Crystal	Space group	System	Theory	Remark	Result
first transition state in the aqueous cleavage of the Si-O bond of Si(OSiH3)(OH)2-OSiH3 (a cluster model of SiO2) by OH⁻ with N(CH3)4⁺	-	3 further explicit waters, etchant at 1 mol/L, its parts already together, associative path; at this point: Si-O forms and H transfer	ωB97M-V/SMD//B3LYP-D4	-	Wiberg bond index of the Si–O bond to the leaving group 0.68; IAO partial charge of the central Si 1.88 e; leaving-oxygen IAO charge -1.01 e; Si-O Wiberg bond order (forming bond) 0.20
the reaction C2H2* + O* → CHC* + OH* on Ir(111)	-	-	optB88-vdW//rev-vdW-DF2	the same calculation in rev-vdW-DF2 missed its lab check	ETS − EIS, with the reactants adsorbed separately as the initial state 1.75 eV
CaZnSn	P6_3/mmc	DFT-r2SCAN optimised crystal structure	r2SCAN + SOC + Boltzmann transport with a constant mean free path	not checked against measurements	transverse orbital magnetoresistance Δρ/ρ at Bλ = 100 T nm (averaged over three axes) 3.7 %; transverse orbital magnetoresistance Δρ/ρ at Bλ = 1000 T nm (averaged over three axes) 150 %; longitudinal Lorentz-force magnetoresistance Δρ/ρ0 (three-axis mean, B × mean free path = 100 T nm) 0.67 %; longitudinal Lorentz-force magnetoresistance Δρ/ρ0 (three-axis mean, B × mean free path = 1000 T nm) 9.8 %
a-In–Ga–Zn–O with cation ratio In:Ga:Zn = 5:1:6	-	O atom (neighbours Zn at 1.95 Å (which has 4 O), Zn at 1.96 Å (4 O), Zn at 1.98 Å (4 O), In at 2.30 Å (5 O)), pristine structure from quench run 4, 1 eV line broadening, absolute energy scale set by the measured peak of ZnO	LAK with a full core hole on r2SCAN geometries	not checked against measurements; a learned potential made the glass	O K-edge XAS peak cross-section (1st of 2 peaks) 1.14 Mb; oxygen K-edge photoabsorption cross section at peak 2 of 2 0.36 Mb
Co(0001) (clean surface)	-	reaction MoOCl4 → MoOCl3* + Cl*, 0.84 nm² surface unit cell	RPBE//r2SCAN+rVV10	r2SCAN+rVV10 missed its lab check on barriers; a lower path may exist; its electronic state is in doubt; the adsorbed molecule has a nearly broken bond	activation energy from the adsorbed state 0.11 eV
Al/Mo co-substituted anatase TiO2 with 2 Al and 1 Mo on the Ti sublattice per 8 f.u.	-	lowest-energy config. found, stress = 0, SG Cm	r2SCAN+rVV10	not checked against measurements	maximum displacement of oxygen atoms from their ideal sites 0.11 Å
rocksalt scandium monoantimonide	Fm-3m	DFT-r2SCAN optimised crystal structure	r2SCAN + Boltzmann transport with a constant mean free path	not checked against measurements; without dispersion, so weakly bound layers or chains may lie too far apart	transverse orbital magnetoresistance Δρ/ρ at Bλ = 100 T nm (averaged over three axes) 1.2 %; transverse orbital magnetoresistance Δρ/ρ at Bλ = 1000 T nm (averaged over three axes) 72 %; longitudinal Lorentz-force magnetoresistance Δρ/ρ0 (three-axis mean, B × mean free path = 100 T nm) 0.097 %; longitudinal Lorentz-force magnetoresistance Δρ/ρ0 (three-axis mean, B × mean free path = 1000 T nm) 1.7 %
a-In–Ga–Zn–O with cation ratio In:Ga:Zn = 2:1:2	-	Zn atom (bonded to 3 O; 3.60 Å from the defect) at interstitial H (charge -1; as a hydroxyl; nearest metals In at 2.6 Å, Zn at 2.7 Å, In at 2.7 Å, In at 2.7 Å and In at 2.8 Å)	HSE06 on r2SCAN geometries	such values missed their lab check; a learned potential made the glass; it may ionize in a larger cell; metals trap two of the electrons, and in HSE06 such forms are almost never as stable as charge +1; includes a lasting rearrangement of the glass	nuclear quadrupole coupling constant C_Q of ⁶⁷Zn 55.4 MHz
the gas-phase dissociative ionization e⁻ + SnCl(OEt) → Sn(OEt) + Cl⁺ + 2 e⁻	-	-	r2SCAN-D4//ωB97X-D3(BJ)	not checked against measurements	thermochemical threshold at 0 K 17.24 eV
Ru(0001), with a quarter layer of O in hcp hollows (2×2)	-	N atom (bonded to 2 C and Al; one of 3 alike) of intact adsorbed Al(NMe2)3, coverage 0.99 per nm²	r2SCAN+rVV10	-	smallest bonded N–C distance 1.40 Å; maximum N–C bond length 1.45 Å; N–Al bond length 1.84 Å; vertical distance above the highest heavy atom of the adsorbate-free surface 2.3 Å
bare C54 TiSi2(001) surface	-	reaction Mo(MeCp)(CO)2(NO) → Mo(MeCp)(CO)2* + NO* (Mo(MeCp)(CO)2(NO) = dicarbonyl(methylcyclopentadienyl)(nitrosyl)molybdenum), 1.57 nm² surface unit cell	RPBE//r2SCAN+rVV10	r2SCAN+rVV10 missed its lab check on barriers; from a constrained structure, not a true saddle; the slab has a lower form	transition-state energy referenced to the reactants at infinite separation -1.57 eV
Ni(CH3N(CH3)CH2C(CH3)O)(dmap) adsorbed on Ni-terminated δ-Ni2Si(100) (axes b < a < c)	-	dmap: 1-dimethylamino-2-propoxide	RPBE//rev-vdW-DF2	the same calculation in rev-vdW-DF2 missed its lab check	formation energy relative to Ni(s), CH4(g), H2O(g), NH3(g) and H2(g) 12.14 eV